Q: What does r2SCAN on HSE06 geometries give for a vacancy of Hf next to a vacancy of O in HfSiO4 (I41/amd) (charge -3, spin 1/2, about Cs symmetry, nucleus: O with 1 Si at 1.63 Å and 2 Hf at 2.12 to 2.29 Å, 3.31 Å from the atom with the most spin, mean of 2 alike) (remark: the sign means little, as η is near 1)?
A: The nuclear quadrupole coupling constant of ¹⁷O is 2.80 MHz.

Task: estimate the PBEsol ΔSCF on r2SCAN+rVV10 geometries result for a C atom (in C2H6Al; bonded to 3 H and Al; C-Al 2.02 Å) of the adsorbed product of the step O-SiMe3* + Al2Me6 → O-Al2Me5* + SiMe4 (earlier: SiMe3(NMe2) binds at O-H and loses NMe2 as HNMe2) on hydroxylated α-Al2O3(0001), with 15.3 bridging OH per nm² (coverage 0.73 per nm²) (remark: its lab check passed, but had no case like this; the product may have lower forms).
Answer: EB(C 1s) (adsorbate-free surface E_vac = 0, calibrated to one experimental line) 288.10 eV

Task: estimate the PBE0-D3(BJ)//ωB97X-D3(BJ) result for the gas-phase dissociative electron attachment e⁻ + Hdmap → (CH3)2NCH2C(CH3)OH + H⁻ (parent molecule: 1-dimethylamino-2-propanol) (remark: not checked against measurements).
Answer: 0 K thermochemical limit for the reaction 3.09 eV

Task: estimate the r2SCAN + T-matrix and Boltzmann transport result for As on B's site in BN (F-43m) (charge +2, no free-carrier scattering, 1e20 defects/cm³) (remark: this method missed its lab check on dopants that give free carriers; the defect's scattering is probably a little low).
Answer: mean defect-induced phonon scattering rate at 3 THz 0.79 ns⁻¹, mean defect-induced phonon scattering rate at 4 THz 3.2 ns⁻¹, mean defect-induced phonon scattering rate at 6 THz 43 ns⁻¹, mean defect-induced phonon scattering rate at 8 THz 530 ns⁻¹, mean defect-induced phonon scattering rate at 12 THz 110 ns⁻¹ and mean defect-induced phonon scattering rate at 16 THz 87 ns⁻¹

Task: estimate the B3LYP-D4/C-PCM result for the aqueous cleavage of the Si-O bond of SiF3-OSi(OH)2F (a cluster model of SiO2) by OH⁻ (3 further explicit waters, etchant at 1 mol/L, associative path) (remark: this method missed its lab check).
Answer: Gibbs free energy increase at 25 °C between the two points that define the ωB97M-V barrier 74.4 kJ mol⁻¹

Task: estimate the DFT (PBEsol) result for an antimony-for-zinc substitution in ZnO (charge state +3).
Answer: nearest-neighbor Sb–O distance (3 O atoms) 1.93 Å, Sb–O stretching force constant for the 3 nearest O neighbors 19.6 eV/Å², 4th shortest Sb–O interatomic distance 1.94 Å and k_stretch(Sb–O) for the 4th nearest O 18.6 eV/Å²

Q: What does HSE06-D3(BJ)//r2SCAN+rVV10 give for the reaction O-Ru(EtCp)* + N2H4 → O-Ru(NHNH2)* + EtCpH (co-reactant's ligand exchange; following O-H* + Ru(EtCp)(dmpd) → O-Ru(EtCp)* + Hdmpd; the grafted Ru is bonded to one O and one OH of the surface; dmpd = 2,4-dimethylpentadienyl) on hydroxylated (101) surface of α-cristobalite SiO2, 4.9 OH nm⁻², all single silanols (surface cell area 1.63 nm²) (remark: not checked against measurements; the reference surface relaxed to a lower form)?
A: The E_ads of the unreacted molecule (negative = bound) is -1.44 eV, the net reaction energy including product desorption, from separated reactants to separated products is 2.31 eV, the best-site reaction energy including product desorption, from separated reactants to separated products (best of the sites found) is 1.93 eV, the ΔE_rxn from the separated reactants to the adsorbed products, prior to desorption is -0.06 eV and the desorption energy of the gaseous product is 2.37 eV.

Task: estimate the HSE06 on r2SCAN+rVV10 geometries result for B-doped layered hexagonal GaN (8.33% of cation sites, layers held flat) (-2% biaxial strain relative to the wurtzite phase's (0001) plane, one Ga44B4N48 SQS cell) (remark: not checked against measurements).
Answer: relative energy with respect to the wurtzite film 529.2 meV per formula unit

Q: What does HSE06 on r2SCAN+rVV10 geometries give for a free-standing (001) slab of tetragonal (P42/nmc) HfO2 with 6 cation layers (uncapped and unpassivated, modeled in a 2×1 cell, hkl referred to a 3.6 × 3.6 × 5.2 Å unit cell) (remark: not checked against measurements; it may have no barrier to the lower form; only metastable; the k-mesh can miss a band edge)?
A: The ionisation potential averaged over the two faces is 8.41 eV, the electron affinity χ (two-surface average) is 2.96 eV and the calculated band gap (counting any surface states) is 5.45 eV.

Q: What does ωB97M-V//ωB97X-D3(BJ) give for the electron-impact fragmentation of TeOF3 gas into the cation TeOF2⁺ and the atomic anion F⁻ (remark: not checked against measurements)?
A: The 0 K thermochemical limit for the reaction is 9.59 eV.

Task: estimate the r2SCAN on r2SCAN+rVV10 geometries result for a Ta atom (bonded to 5 N, and to 2 Rh of the surface) of intact adsorbed Ta(NMe2)5 on adsorbate-free Rh(111) (adsorbate coverage of 1.01 per nm²) (remark: at best metastable, as a reacted form is lower).
Answer: ground-state QTAIM charge of Ta 2.35 e, Bader charge of Ta with the core hole (hole charge included) 1.90 e and core-hole-induced increase in the adsorbate's Bader electron count (overestimates CT) 1.09

Q: What does DD-r2SCAN give for hydrogen in an interstitial position next to an oxygen vacancy defect in HfZrO4 (#7) (ordered alloy, lowest-energy configuration for each charge state) (remark: not checked against measurements)?
A: The relaxation volume (charge state -2, electron reservoir at the VBM) is 2.5 Å3 and the relaxation volume (charge state -2, electron reservoir at the CBM) is -1.8 Å3.

Task: estimate the RPBE result for a vanadium-for-aluminum substitution in RuAl (#221) (remark: not checked against measurements).
Answer: formation energy above that of the most favorable V site, at the Ru-rich extreme where the formation energy of a native defect falls to zero 0.00 eV, formation energy above that of the most favorable V site, at the Al-rich extreme where the formation energy of a native defect falls to zero 0.00 eV and ΔEf relative to the most stable V site (midpoint chemical potentials) 0.00 eV

Task: estimate the DFT (PBEsol) result for V- and N-doped o-HfO2 (Pca2₁), V on 6.25% of cation sites and N on 3.12% of anion sites (zero stress, one Hf30V2O62N2 SQS supercell, coherent switching, oxygen moving across the cation planes, Pbcm pathway) (remark: the same calculation in r2SCAN+rVV10 missed its lab check; real films switch at far lower fields).
Answer: theoretical intrinsic coercivity from the steepest slope of the polarization-reversal path, forward 17.4 MV/cm and theoretical intrinsic coercivity from the steepest slope of the polarization-reversal path, backward 17.3 MV/cm

Task: estimate the B2GP-PLYP-D3(BJ)//ωB97X-D3(BJ) result for the gas-phase dissociative electron attachment e⁻ + InMe(OH2) → In(OH2)⁻ (as loosely held pieces) + CH3 (remark: not checked against measurements).
Answer: 0 K thermochemical limit for the reaction 1.83 eV

Q: What does DFT (r2SCAN) give for molybdenum in place of an zirconium atom in amorphous Ru50Zr50 (avg. over sites) (remark: not checked against measurements; a learned potential made the glass; only 1 site gave a value)?
A: The substitutional energy with respect to bulk molybdenum and bulk zirconium is 1.63 eV.

Task: estimate the HSE06 ΔSCF result for the mean line of the regular Al atoms inside the amorphous Al2O3 in a stack of Al0.25Ga0.75N(0001)–Al2O3 interface structure (remark: one small model of the interface; the glass has partly ordered; includes this model's interface dipole).
Answer: E_VBM(Al0.25Ga0.75N) − ECL(Al 2p), calibrated to one measured line 72.72 eV

Task: estimate the RPBE//rev-vdW-DF2 result for the bond scission of adsorbed SiCl3OCH3 that gives CH3O* and SiCl3* on the Si-terminated (10-12) surface of TaSi2 (remark: DFT didn't follow the whole path).
Answer: ETS − E(gas-phase reactant) 1.09 eV

Q: What does scalar-relativistic r2SCAN give for an isolated pair of neutral B and Te atoms (lowest electronic state found, head-on collision, by centre-of-mass energy) (remark: not checked against measurements)?
A: The r_min at 1 eV is 1.505 Å, the r_min at 3 eV is 1.450 Å, the r_min at 10 eV is 1.321 Å, the r_min at 30 eV is 1.126 Å, the r_min at 100 eV is 0.851 Å and the r_min at 300 eV is 0.622 Å.

Q: What does HSE06 + Boltzmann transport with a constant relaxation time give for SrAl2H2 (#164) (crystal structure from r2SCAN) (remark: the same calculation in r2SCAN missed its lab check on Hall coefficients for a constant mean free path; its Fermi surface is small, so slight doping could change this greatly; the mean Hall coefficient's sign depends on the scattering that is assumed)?
A: The ordinary low-field Hall coefficient RH for B ∥ a at 295 K (negative for electrons) is -73.4 ×10⁻¹⁰ m³/C, the ordinary weak-field Hall coefficient at 295 K with the field along the c axis (negative for electron-like carriers) is 317 ×10⁻¹⁰ m³/C and the direction-averaged ordinary low-field Hall coefficient RH at 295 K (negative for electrons) is 56.8 ×10⁻¹⁰ m³/C.

Q: What does B2GP-PLYP-D3(BJ)//ωB97X-D3(BJ) give for the gas-phase dissociative ionization e⁻ + SiMe3(NHMe) → SiMe3 + NHMe⁺ (rearranged) + 2 e⁻ (remark: not checked against measurements)?
A: The 0 K thermochemical limit for the reaction is 10.26 eV.

Task: estimate the ωB97M(2)//PBE0-D3(BJ) result for the gas-phase reaction Sn(dmamp)2 + H2O → Sn(OH)(dmamp) + Hdmamp (dmamp: 1-dimethylamino-2-methyl-2-propoxo) (remark: not checked against measurements).
Answer: reaction enthalpy at 298 K 37.4 kJ mol⁻¹

Task: estimate the ωB97X-D3(BJ) result for gaseous PO2H (name: hydridodioxophosphorus).
Answer: r(P-O) (center to ligand) 1.451 Å, P–H distance 1.402 Å, bond angle ∠(H–P–O) 113 ° and θ(O–P–O) 135 °

Q: What does ωB97M-V/SMD//B3LYP-D4 give for Si-H bond oxidation by aqueous peracetic acid (Si cluster model SiH2(SiH3)-H) (+3 explicit H2O, 1 M etchant, 1-step oxidation, alternative to the lowest route found) (remark: this method missed its lab check; probably too high, as this functional overestimates saddles with a long O-O bond)?
A: The activation free energy at 25 °C (largest rise from the reactants or any earlier minimum) is 151.6 kJ mol⁻¹.

Q: What does hybrid DFT (HSE06) give for W_Hf in free-standing monolayer 1T-HfSe2 (remark: such values missed their lab check)?
A: The (0/−) thermodynamic transition level above the valence band edge is 0.66 eV, the (0/−) thermodynamic transition level below the conduction band edge is 0.70 eV and the (0/-1) transition level referenced to vacuum is -5.48 eV.

Task: estimate the optB88-vdW//rev-vdW-DF2 result for the reaction AlH2(Me-amd)* → AlH2* + Me-amd* on Al/Rh-terminated RhAl(110) (Me-amd: N,N'-dimethylacetamidinate) (remark: this method puts whole depositions too far uphill).
Answer: energy change of the surface reaction, each species adsorbed on its own 0.94 eV

Task: estimate the rev-vdW-DF2 result for the reaction chd* → cyclo[CH2CHCHCHCHCH]* + H* on Ru/Si-terminated CsCl-type RuSi(110) (chd: 1,3-cyclohexadiene) (remark: this method missed its lab check).
Answer: barrier height from the adsorbed reactant to the transition state 0.89 eV and ETS − E(gas-phase reactant) -0.64 eV

Task: estimate the DD-PBE0 on HSE06 geometries result for an indium-vacancy complex in Si (charge 0, spin 1/2, about C2h symmetry, nucleus: Si with 4 Si at 2.36 to 2.38 Å, 3.93 Å from the atom with the most spin, mean of 2 alike) (remark: sensitive to the k-mesh).
Answer: site spin magnetisation (Voronoi-cell integration) 0.014 electrons

Q: What does r2SCAN + Boltzmann transport with a constant relaxation time give for full-Heusler Ni2HfSn (Fm-3m) (r2SCAN structure) (remark: this method missed its lab check on Hall coefficients for a constant mean free path)?
A: The ordinary Hall effect (OHE) coefficient at 295 K (weak field, negative for electrons) is 1.96 ×10⁻¹⁰ m³/C.

Q: What does PBE0-D3(BJ)//ωB97X-D3(BJ) give for the gas-phase dissociative electron attachment e⁻ + RhCp(CO) → RhCp⁻ + CO (remark: not checked against measurements; a ground state's spin is unsure)?
A: The 0 K thermochemical limit for the reaction is 1.39 eV.

Task: estimate the HSE06 (partly with r2SCAN force constants) + T-matrix and Boltzmann transport result for substitutional chlorine in C (#227) (charge state +2, 1 unpaired electron, free-carrier scattering neglected, defect concentration 1 × 10²⁰ cm⁻³) (remark: the same calculation in r2SCAN missed its lab check on dopants that give free carriers; leaves out scattering by the defect's spin or reorientation; from a small supercell, whose images affect the defect strongly; the force constants are rough).
Answer: lattice thermal conductivity (LTC) at T = 200 K 1090 W/m-K, lattice thermal conductivity (LTC) at T = 400 K 488 W/m-K and lattice thermal conductivity (LTC) at T = 600 K 422 W/m-K

Task: estimate the optB88-vdW//rev-vdW-DF2 result for MoOCl3 adsorbed on Mo/N-terminated β-Mo2N(001) (remark: the same calculation in rev-vdW-DF2 missed its lab check on binding energies).
Answer: adsorption Gibbs free energy ΔG_ads(T, p) at T = 200 °C and p = 10 Pa, harmonic approximation -4.03 eV, adsorption Gibbs free energy ΔG_ads(T, p) at T = 300 °C and p = 10 Pa, harmonic approximation -3.71 eV and adsorption Gibbs free energy ΔG_ads(T, p) at T = 400 °C and p = 10 Pa, harmonic approximation -3.38 eV